At the r2SCAN+rVV10 and r2SCAN level, Cs4SnO4 in P21/c, No. 14 shows an αe of 2.92, an e⁻ polaron binding energy of 92 meV, an electron polaron effective mass of 0.69 m0 and a mean LO phonon frequency ωLO of 30 meV.
According to r2SCAN meta-GGA, BaLu2O4 in Pnma (at 300 K) has a κ-weighted median phonon group velocity for transport along the most conductive direction of 2.0 km s⁻¹ and a median lifetime of heat-carrying phonons along the direction of highest thermal conductivity of 8.4 ps.
At the r2SCAN meta-GGA level, Eu2H3Br in P-3m1, No. 164 (temperature: 300 K) shows a median free path ℓ of the phonons that carry heat of 11 nm, a median speed of heat-carrying phonons of 1.6 km s⁻¹ and a median heat-carrier lifetime of 7.3 ps.
According to r2SCAN+SOC, free carriers (electrons) in Bi4Se3S3 in Pmc21, No. 26 (remark: The undoped crystal's own electrons and holes change the coefficient by 10 μV/K or more up to 10¹⁸ per cm³ at 900 K, and the second set's often at heavier doping and lower temperature too. Those values hang on the gap, and on giving electrons and holes the same relaxation time. r2SCAN usually makes a gap too narrow. HSE06 gives these bands a gap of 1.11 eV) has a Seebeck coefficient at 900 K and a carrier concentration of 1e+18 cm⁻³ of -427 uV/K, a Seebeck coefficient at 900 K and a carrier concentration of 1e+19 cm⁻³ of -423 uV/K, a Seebeck coefficient at 900 K and a carrier concentration of 1e+20 cm⁻³ of -233 uV/K and a Seebeck coefficient at 900 K and a carrier concentration of 1e+21 cm⁻³ of -78 uV/K.